DFT results

CaY2Se4 (space group Pnma) was studied in r2SCAN+rVV10, where its nearest neighbours (Y–Se) equals 2.82 Å and its nearest neighbours (Ca–Se) equals 2.97 Å.

tetragonal In5Ti2Zr (space group I4/mmm, No. 139) was studied in DFT-r2SCAN, where its nearest neighbours (Ti–In) equals 2.92 Å and its nearest neighbours (Zr–In) equals 3.03 Å.

tetragonal Zn4Au2Rh (space group I4/mmm, No. 139) was studied in DFT-r2SCAN, where its nearest neighbours (Rh–Zn) equals 2.53 Å and its nearest neighbours (Au–Zn) equals 2.69 Å.

monoclinic K3LaAs2O8 (space group P2_1, No. 4) was studied in DFT-r2SCAN, where its nearest neighbours (As–O) equals 1.67 Å, its nearest neighbours (La–O) equals 2.38 Å and its nearest neighbours (K–O) equals 2.63 Å.

Nd2Mn3Cu9As7 (space group P-6) was studied in DFT-r2SCAN, where its nearest neighbours (Cu–As) equals 2.44 Å, its nearest neighbours (Mn–As) equals 2.60 Å and its nearest neighbours (Nd–As) equals 3.03 Å.

Within DFT-r2SCAN, monoclinic CuSr3Ge3 (space group C2/m, No. 12) is found to have a nearest neighbours (Ge–Ge) of 2.48 Å, a nearest neighbours (Cu–Ge) of 2.56 Å and a nearest neighbours (Sr–Ge) of 3.08 Å.

Within r2SCAN+rVV10, triclinic C28H24O4S4 (space group P-1, No. 2) is found to have a nearest neighbours (H–O) of 0.98 Å, a nearest neighbours (C–H) of 1.08 Å, a nearest neighbours (C–O) of 1.34 Å, a nearest neighbours (C–C) of 1.39 Å and a nearest neighbours (C–S) of 1.76 Å.

orthorhombic Ga5Pt3Mg2 (space group Cmc2_1, No. 36) was studied in DFT-r2SCAN, where its nearest neighbours (Pt–Ga) equals 2.51 Å and its nearest neighbours (Mg–Pt) equals 2.66 Å.

orthorhombic UCrAgS4 (space group Imma, No. 74) was studied in DFT-r2SCAN, where its nearest neighbours (Cr–S) equals 2.46 Å, its nearest neighbours (Ag–S) equals 2.55 Å and its nearest neighbours (U–S) equals 2.68 Å.

Within DFT-r2SCAN, cubic Ga4Fe (space group Im-3m, No. 229) is found to have a nearest neighbours (Fe–Ga) of 2.40 Å.

Within DFT-r2SCAN, ZrRhPtAu (space group Pmmm) is found to have a nearest neighbours (Pt–Au) of 2.79 Å and a nearest neighbours (Zr–Rh) of 2.79 Å.

AgCoCr4Se8 (space group F-43m) was studied in DFT-r2SCAN, where its nearest neighbours (Co–Se) equals 2.42 Å, its nearest neighbours (Cr–Se) equals 2.50 Å and its nearest neighbours (Ag–Se) equals 2.53 Å.

orthorhombic Rh2Sr2Ge (space group Fdd2, No. 43) was studied in DFT-r2SCAN, where its nearest neighbours (Rh–Ge) equals 2.45 Å and its nearest neighbours (Sr–Rh) equals 3.09 Å.

Rb2LaZn3F12 (space group R-3m) was studied in DFT-r2SCAN, where its nearest neighbours (Zn–F) equals 1.96 Å, its nearest neighbours (La–F) equals 2.44 Å and its nearest neighbours (Rb–F) equals 2.72 Å.

Within DFT-r2SCAN, orthorhombic GaCuLa2 (space group Pmmn, No. 59) is found to have a nearest neighbours (Cu–Ga) of 2.86 Å and a nearest neighbours (La–Cu) of 3.01 Å.

Within DFT-r2SCAN, tetragonal Pd5Sr2Sb2 (space group P4/mmm, No. 123) is found to have a nearest neighbours (Pd–Sb) of 2.59 Å and a nearest neighbours (Sr–Pd) of 2.99 Å.